According to SevenNet-0 (machine-learned potential), Ga8P7Sb (space group Cm) has an atomic volume of 21.7 Å³ per atom.
According to GGA-PBEsol, lautite (CuAsS) (space group Pnma) has a density of states N(E) averaged over approximately EF ± 0.4 eV of 0.107 states/eV per atom.
According to DFT-LDA, O_N in VWCN (space group R3m) (25% O substitution) has a density of states N(E) averaged over approximately EF ± 0.4 eV of 0.523 states/eV per atom.
At the PBEsol+D3(BJ) level, orthorhombic lithium indium selenide(010) surface (thickness t = 4.2 Å) shows an EA of 3.91 eV.
At the r2SCAN meta-GGA level, YScInN3(110) surface (space group I4mm) (thickness t = 9.4 Å) shows an avg. NN distance rNN of 2.255 Å, a geometric slab thickness excluding atomic radii of 7.221 Å and a shortest interatomic distance of 2.164 Å.
According to GGA-PBEsol, the (110) surface of Sb4Se3Te3 (space group P-1) (10.5 Å film) (remark: doubtful: the cells may differ in a second way, such as a distortion that only some of them made, so their differences needn't come from the stated change) has an electron work function of 5.25 eV.
At the PBE+D3(BJ) level, neutral V_Pt (next to 6 Te) in ordered PtS0.25SeTe0.75 (space group P3m1) (supercell of 36 atoms) shows a density of states N(E) averaged over approximately EF ± 0.4 eV of 0.362 states/eV per atom.
At the DFT-LDA level, O substituting for C in WMoC2 (space group P-3m1) (1 in 18) shows a density of states N(E) averaged over approximately EF ± 0.4 eV of 0.265 states/eV per atom.
According to HSE06 hybrid DFT, ordered CaTe0.5Se0.5 (space group P4/mmm) has a calculated VBM–CBM gap of 2.51 eV.
According to GGA-PBE, B8N7P (space group Pm) (remark: doubtful: the average over energy may be far from the value at the Fermi level itself, and can even change the other way) has a density of states N(E) averaged over approximately EF ± 0.4 eV of 0.004 states/eV per atom.
At the r2SCAN meta-GGA level, Sn4C3Ge(11-20) surface (space group P3m1) (thickness t = 9.4 Å) (remark: doubtful: the gap is so narrow that the bands may be crossed or inverted) shows a calculated VBM–CBM gap of 0.11 eV.
At the SCAN level, O_F in Li2F (space group P-3m1) (1-in-9 replacement) shows a density of states N(E) averaged over approximately EF ± 0.4 eV of 0.110 states/eV per atom.